At the DD-PBE0 on HSE06 geometries level, Ge at the La position complexed with a vacancy on the O sublattice in hexagonal La2O3 (charge 0, spin 1/2, on the O site with 4 La at a mean 2.39 Å, about Cs symmetry, nucleus: La with 7 O at 2.40 to 2.74 Å, 5.59 Å from the atom with the most spin) (remark: this charge is never the stable one; the isotropic part lacks core polarization) shows an isotropic ¹³⁹La hyperfine coupling a of 10.1 MHz and an axial ¹³⁹La hyperfine coupling b (A∥ = a + 2b) of 1.11 MHz.